DFT results

[r2SCAN meta-GGA] InGaZnO4 in the amorphous state, In atom (neighbours O at 2.04, 2.06, 2.06 and 2.09 Å; nearest metal In at 2.97 Å; 2.52 Å from the defect) at an O vacancy (charge +2; the missing O was bonded to 2 In and 1 Ga; nearest metals Ga at 2.1 Å, In at 2.5 Å, In at 2.5 Å, Ga at 2.6 Å and Ga at 3.3 Å) (remark: such values missed their lab check, which had only other elements; a learned potential made the glass): ¹¹⁵In quadrupole coupling C_Q (eQV_zz/h) = -231 MHz, EFG asymmetry parameter η = 0.51